Simulation summary

MACE-MPA-0 (machine-learned potential) gives orthorhombic ordered HfAl<sub>2.5</sub>Ga<sub>0.5</sub> in C222, orthorhombic a V/N of 16.8 Å³/atom. r²SCAN+rVV10 predicts that trigonal VHf<sub>2</sub>Se<sub>6</sub> (vanadium hafnium selenide) in P-31m, trigonal (remark: doubtful) has a density of states within about 0.4 eV of the Fermi energy of 0.367 states/eV per atom. r²SCAN+D3(BJ) gives a 2D slab of monoclinic Hf<sub>2</sub>Zr<sub>3</sub>S<sub>7</sub>Se<sub>3</sub> in Cm, monoclinic (1 layer) a theoretical minimum direct band gap of 1.166 eV. r²SCAN predicts that the (11-20) surface of SrAl2H2 in P-3m1 (6.8 Å film) has a theoretical electronic band gap of 0.00 eV. r²SCAN gives the neutral helium interstitial in AlB2-type YbB<sub>2</sub> (54-atom cell, B-rich) (remark: doubtful) a ΔE<sub>f</sub> of 2.72 eV. HSE predicts that rhombohedral Cd<sub>3</sub>Zn<sub>2</sub>SeTe<sub>4</sub>(11-20) in R3m, rhombohedral (6.6 Å film) has an ionisation energy of 5.82 eV. PET-OMat-S (machine-learned potential) predicts that Co4Pd4PtNi4 in I4/m has a B<sub>0</sub> of 172 GPa. HSE predicts that a chlorine dopant on an oxygen site (site 2 of 3) in orthorhombic Cs<sub>2</sub>LiMnO<sub>4</sub> (cesium lithium manganese oxide) in Cmc2<sub>1</sub>, orthorhombic (1 in 16) (remark: doubtful: a label or description may not fit the structure that was computed) has a mean nearest-neighbor distance d<sub>NN</sub> of the dopant site of 2.442 Å. HSE gives a gold dopant on a tantalum site in rhombohedral TaS<sub>2</sub> (tantalum sulfide) in R-3m, rhombohedral (1 in 8) a density of states within about 0.4 eV of the Fermi energy of 0.386 states/eV per atom. vdW-DF3-opt2 predicts that the neutral copper interstitial in tetragonal Ba<sub>3</sub>In<sub>2</sub>O<sub>5</sub>Se in P4/mmm, tetragonal (33-atom cell, from the pure elements) (remark: doubtful: it includes the strain energy of another functional's geometry) has a ΔE<sub>f</sub> of 2.17 eV. r²SCAN gives the (001) surface plane of monoclinic SrMoO<sub>4</sub> (strontium molybdenum oxide) in P2<sub>1</sub>/c, monoclinic (3.5 Å film) an E<sub>vac</sub> − E<sub>CBM</sub> of 2.64 eV. HSE predicts that the (010) surface plane of orthorhombic BaZn<sub>2</sub>Sb<sub>2</sub> (barium zinc antimonide) in Pnma, orthorhombic (9.0 Å film) has a theoretical minimum direct band gap of 1.283 eV.